[GFN1-xTB (tight binding)] monoclinic ZrPtSSe3 (Pm), neutral point defect S_Pt, 24-atom cell (remark: doubtful: it relaxed to a cell whose proportions differ from the given one's by over 8%): computed width of the largest electronic gap close to E_F = 0.386 eV, computed highest occupied to lowest unoccupied eigenvalue gap = 0.386 eV
[LDA] monoclinic YScIn2N4 (P2/m), neutral point defect Y_Sc, 32-atom cell, from the pure elements (remark: doubtful: it includes the strain energy of another functional's geometry): ΔE_f = 0.03 eV
[HSE06] monoclinic Cs2Pb2STe2 (C2/m): computed smallest valence-to-conduction band gap at the same k-point = 1.773 eV
[LAK] cubic Mg6Sb2N (Fm-3m): cell volume per atom = 19.4 Å3/atom
[r2SCAN] tetragonal CoCu4Al2 (I4mm), neutral point defect Cu_Al (site 1 of 2), 35-atom cell, from the pure elements: ΔE_f = -0.42 eV
[r2SCAN+SOC] L12 Pt3Ag, point defect Rh_Ag, 1 in 8: ΔE_sub = -0.31 eV
[PET-OMat-S (machine-learned potential)] tetragonal Nb2VAu2 (I4/mmm), point defect Ti_V, 1 in 5: ΔE_sub = -0.14 eV
[r2SCAN] monoclinic Mg3ZnO4 (C2/m), neutral point defect V_Zn, 32-atom cell: net spin magnetic moment per cell = 2 μ_B, maximum local spin moment = 0.292 μ_B